Computed values

When BaSbF7 in P21/c is calculated with r2SCAN meta-GGA, the barium electric field gradient (Vzz) is -11.3 ×10²¹ V/m², the asymmetry parameter η of the Ba EFG tensor is 0.82, the absolute value of eQV_zz/h at the barium nucleus is 64.4 MHz, the highest pure quadrupole resonance frequency of barium is 35.6 MHz, the antimony electric field gradient (Vzz) is 3.44 ×10²¹ V/m² and the asymmetry parameter η of the Sb EFG tensor is 0.82.